With PET-OMat-S (machine-learned potential), we obtain for Ga4Al4P3As5 in Pm (+1.6% uniaxial strain along [010]) a strain energy per atom of 1.861 meV atom⁻¹ and an axial stress under uniaxial loading (tensile positive) of 1.657 GPa. Calculations on SrSc2ZrO6 in No. 121 with DFT-PBEsol yield a ρ_calc of 4.926 g/cm3, an average nearest-neighbor distance of 2.129 Å, a lattice parameter a of 5.510 Å, a lattice parameter c of 8.101 Å and an average Sr-site bond length (20 nearest neighbors) of 3.081 Å. Calculations on YInN2 in No. 166 with DFT-PBE yield an average electron effective mass of 0.16 m0. With WC, we obtain for FeNi2O3 in No. 164 (remark: doubtful: it includes the strain energy of another functional's geometry) an E_form of -0.58 eV per atom. Calculations on Sb4GaVO10 in Cm with DFT-PBE yield an E_form of -1.64 eV per atom. Calculations on MnFe2Pd4Ni5 in Pmm2 (-1.2% biaxial strain in the (100) plane) with DFT-r2SCAN yield a net magnetic moment μ of 1.24 μB per atom. With DFT-r2SCAN, we obtain for BiGaN2 in No. 123 an average DOS within approximately ±0.2 eV of the Fermi level of 0.227 states/eV per atom and a ⟨v_F⟩ of 8.435 10⁵ m/s. Calculations on MnTiO2Br2 in No. 25 with DFT-r2SCAN (remark: doubtful: the gap is so narrow that the bands may be inverted) yield an average electron effective mass of 0.93 m0. With PET-MAD-S 1.6+D3(BJ) (machine-learned potential), we obtain for PbSiN2 in No. 160 a mean atomic volume of 15.0 Å3/atom. Calculations on V3CrO8 in Cmmm (+0.5% biaxial strain in the (001) plane) with revPBE (remark: doubtful: it includes the strain energy of another functional's geometry) yield a strain energy per atom of -2.861 meV atom⁻¹. Calculations on tungsten trisulfide in No. 130 with vdW-DF-C09 yield a theoretical minimum vertical band gap of 0.897 eV. With PET-OMAD-S (machine-learned potential), we obtain for HfTaC2 in C2/m (C2/m order) an E_form of -0.90 eV per atom.